formula  symmetry  functional  lightness in the CIE L*a*b* color space  a* (CIELAB colour)  b*  colour coordinate C* (CIELAB)
TiCuAl  P-62m  DFT-r2SCAN  79  0.00  4  4
Ca₃Pd₄In₄ intermetallic  Immm, No. 71  DFT-r2SCAN  82  -2  14  14
Ba₂Cu₆GaSi (barium copper gallium silicide)  R-3m, No. 166  DFT-r2SCAN  77  2  6  6
Mg2PdAl3  P63/mmc  DFT-r2SCAN  86  1  1  1
La₂Al₂Se (lanthanum aluminum selenide)  R-3m, No. 166  r2SCAN+rVV10  73  3  6  7
Co₃AuAl₄ intermetallic  P4/mmm, No. 123  DFT-r2SCAN  70  -4  -4  6
TaNbC₂ (tantalum niobium carbide)  R3m, No. 160  DFT-r2SCAN  79  2  3  4
MgZrAu intermetallic  P-62m, No. 189  DFT-r2SCAN  80  3  6  6
SrGa2As2  R-3m  r2SCAN+rVV10  70  -2  -2  3
Sc₄CuC₂Sb  P-6m2, No. 187  DFT-r2SCAN  75  -1  -1  1
La₅AlTe₄ (lanthanum aluminum telluride)  I4/m, No. 87  r2SCAN+rVV10  62  2  15  15
V₇Sn intermetallic  I4/mmm, No. 139  DFT-r2SCAN  77  1  1  2
HfZr₂TaN₄ (hafnium zirconium tantalum nitride)  P2/m, No. 10  DFT-r2SCAN  96  -1  6  6
Ti₂Ta₂Nb₅ intermetallic  P-1, No. 2  DFT-r2SCAN  76  4  0.00  4
Pd₁₄InSb (palladium indium antimonide)  P4/mmm, No. 123  DFT-r2SCAN  83  2  4  4
Sc₂Pd₃Ag₄ intermetallic  C2/m, No. 12  DFT-r2SCAN  73  1  -2  2
MoCu₄ intermetallic  I4/mmm, No. 139  DFT-r2SCAN  83  3  6  7
Y₂Rh₅GaB₂ (yttrium rhodium gallium boride)  P4/mbm, No. 127  DFT-r2SCAN  75  -2  3  3
CaScNi₂As₂ (calcium scandium nickel arsenide)  P6₃/mmc, No. 194  DFT-r2SCAN  70  1  -3  3
Y₂Ni₃Ga₆ intermetallic  P-62m, No. 189  DFT-r2SCAN  73  11  0.00  11
infinite-layer NdNiO₂  -  r2SCAN+U  50  -3  -6  7
SrRuIn₄ intermetallic  Pmma, No. 51  DFT-r2SCAN  80  -1  4  4
Ba₂Pt₄AgZn₃ intermetallic  P-4m2, No. 115  DFT-r2SCAN  76  2  5  5
Ho₃Ag₃Ga₈ intermetallic  Immm, No. 71  DFT-r2SCAN  82  1  1  1
SrPt₂ZnIn intermetallic  I-4m2, No. 119  DFT-r2SCAN  75  3  -2  4
niobium monocarbide (NbC)  P6₃/mmc, No. 194  DFT-r2SCAN  74  6  5  8
ScZr2Au6  C2/m  DFT-r2SCAN  76  -1  4  4
Ta₄CoNi intermetallic  P4/mcc, No. 124  DFT-r2SCAN  80  0.00  2  2
BaAuInSn₂ intermetallic  Imm2, No. 44  DFT-r2SCAN  80  0.00  -2  2
YScZn2  P4/mmm  DFT-r2SCAN  75  1  2  2
Ti₃GeN  Cmcm, No. 63  DFT-r2SCAN  75  3  3  4
ZrTeS  P3m1, No. 156  r2SCAN+rVV10  69  7  19  20